Calculations on La2MgC2 in I4/mmm with AM05 (remark: doubtful: it includes the strain energy of another functional's geometry) yield a heat of formation of 0.20 eV per atom.
Calculations on Ti3Au in Pm-3m (on the lattice of Ti3Cu) with r2SCAN+rVV10 yield an electronic density of states near the Fermi level (within about 0.2 eV) of 1.347 states/eV per atom and a mean magnitude of the group velocity on the Fermi surface of 2.174 10⁵ m/s.
With r²SCAN, we obtain for Cu4IrTa in F-43m an electronic density of states near the Fermi level (within about 0.2 eV) of 0.208 states/eV per atom, a modulus of rigidity (Hill average) of 98.52 GPa, a Young's modulus E in the Hill approximation of 259.2 GPa, a single-crystal elastic constant C11 of 385.4 GPa, a single-crystal elastic constant C12 of 158.8 GPa and a single-crystal elastic constant C44 of 89.72 GPa.
With GW (G0W0@PBE), we obtain for tetragonal MgF2 (-1% biaxial strain in the (001) plane) a theoretical band gap Eg of 11.61 eV. In the lab, unstrained MgF2 (P42/mnm) shows a band gap of 12.2 eV.
With r²SCAN, we obtain for Ga4InP4Sb in Cm (on the lattice of InGa4As4Sb) an average nearest-neighbour interatomic distance of 2.467 Å and an average P-site bond length (4 nearest neighbors) of 2.500 Å.
Calculations on C2H12F6N6Ti in C2/m (at 8 GPa) with PET-OMat-S+D3(BJ) (machine-learned potential) (remark: without LO-TO splitting) yield an ω_max(Γ) of 3611 cm^-1.
With DD-RSH-CAM, we obtain for C4S6 in P21/c (-1% biaxial strain in the (010) plane) a theoretical band gap Eg of 3.30 eV.
Calculations on SbAs3Se6 in P2_1/m with rev-vdW-DF2 yield a theoretical minimum vertical band gap of 0.615 eV.
With MACE-MPA-0 (machine-learned potential), we obtain for Al3Sr3Si2SbO14 in P321 a volume of 13.2 A^3/atom.
With r²SCAN, we obtain for SnCl2F in I4/mmm a volume of 29.6 A^3/atom.
With mTASK, we obtain for C6H4ClNO in P2_1 (remark: doubtful) an effective mass of electrons of 4.86 m_e.
With HSE, we obtain for LiIn2AsS2 in I-4m2 a theoretical band gap Eg of 1.57 eV.